Computed values

Within rev-vdW-DF2, O/Ru(10-11) adlayer system with atomic O (0.93 nm² surface supercell) is found to have a φ (coverage 9.7 nm⁻²) of 6.41 eV, a layer-averaged Bader charge of the adsorbates at a surface density of 9.7 nm⁻² of -0.79 e, a φ (coverage 11.9 nm⁻²) of 6.68 eV, a layer-averaged Bader charge of the adsorbates at a surface density of 11.9 nm⁻² of -0.77 e, a φ (coverage 15.1 nm⁻²) of 7.19 eV and a layer-averaged Bader charge of the adsorbates at a surface density of 15.1 nm⁻² of -0.67 e.
Within rev-vdW-DF2//r²SCAN+rVV10, initially clean Al(110) after adsorption of 26.7 F atoms per nm² (surface unit cell of 0.90 nm²) (remark: a rebuilt layer, which a real surface needn't reach; r2SCAN+rVV10 missed its lab check on level shifts) is found to have a work function of 3.46 eV and a change in surface work function compared with the surface before modification of -0.80 eV.
the (112) facet of tetragonal WSi<sub>2</sub>, Si-terminated, with adsorbed CN (1.24 nm² surface supercell) was studied in rev-vdW-DF2, where its φ (coverage 0.8 nm⁻²) equals 5.40 eV, its layer-averaged Bader charge of the adsorbates at a surface density of 0.8 nm⁻² equals -0.86 e, its φ (coverage 3.2 nm⁻²) equals 6.81 eV and its layer-averaged Bader charge of the adsorbates at a surface density of 3.2 nm⁻² equals -0.91 e.
Cd adatom on free-standing graphene with a divacancy having 4 edge C atoms substituted by O (as-landed position, N<sub>sheet</sub> = 70 with PBC) was studied in r²SCAN+rVV10, where its Φ (atom side) equals 4.11 eV.
An isolated 0.72 nm thick (100) slab of cubic nickel monoaluminide (Pm-3m) (ordered array of 6.1 fluorine adatoms per nm² on the upper face of 5 atomic layers ending in aluminum on both sides) was studied in r2SCAN (remark: this method missed its lab check on elements' work functions), where its mean work function φ (upper and lower surfaces) equals 4.86 eV.
the SiH adlayer on Mo/Si-terminated t-MoSi<sub>2</sub>(110) (1.25 nm² surface supercell) was studied in rev-vdW-DF2 (remark: at best metastable in rev-vdW-DF2), where its φ (coverage 11.2 nm⁻²) equals 4.70 eV and its layer-averaged Bader charge of the adsorbates at a surface density of 11.2 nm⁻² equals -0.04 e.
Within RPBE//r²SCAN+rVV10, Mo(110), with half a layer of O in threefold hollows (2×1), after adsorbing 14.3 Cl per nm² (1.12 nm² cell) (remark: a rebuilt layer, which a real surface needn't reach; r2SCAN+rVV10 missed its lab check on level shifts) is found to have a work function of 5.36 eV and a change in surface work function compared with the surface before modification of 0.46 eV.
Within rev-vdW-DF2//r²SCAN+rVV10, initially clean Ni(111) after adsorption of 28.9 H atoms per nm² (surface unit cell of 0.62 nm²) (remark: its electronic state is in doubt; r2SCAN+rVV10 missed its lab check on level shifts) is found to have a work function of 5.21 eV and a change in surface work function compared with the surface before modification of -0.14 eV.
a rearranged form of bare C54-TiSi2(001), after adsorbing 11.5 H per nm² (surface unit cell of 1.57 nm²) was studied in RPBE//r²SCAN+rVV10 (remark: a rebuilt layer, which a real surface needn't reach), where its work function equals 4.15 eV and its change in surface work function compared with the surface before modification equals -0.15 eV.
Within rev-vdW-DF2, C<sub>2</sub>H<sub>4</sub>* on Al/Rh-terminated RhAl(110) (1.01 nm² surface supercell) (remark: a forced packing, past saturation) is found to have a φ (coverage 6.9 nm⁻²) of 3.41 eV, a layer-averaged Bader charge of the adsorbates at a surface density of 6.9 nm⁻² of -0.31 e, a φ (coverage 7.9 nm⁻²) of 3.10 eV and a layer-averaged Bader charge of the adsorbates at a surface density of 7.9 nm⁻² of -0.34 e.
an Rh(100) substrate with a pseudomorphic Mo coating (2 ML film) was studied in r²SCAN+rVV10, where its work function equals 4.64 eV, its shortest bond from the contact layer to a substrate Rh atom equals 2.67 Å, its Bader charge q per atom, first atomic layer equals 0.47 e, its unsigned Hirshfeld spin moment per atom in the outermost layer equals 0.00 Bohr magnetons and its top-layer d-band centroid relative to the Fermi energy equals -0.19 eV.
An isolated 2.94 nm thick (100) slab of cubic platinum (Fm-3m) (15 monolayers) was studied in r²SCAN on rescaled PBEsol geometries (remark: this method missed its lab check on elements' work functions), where its work function equals 5.76 eV.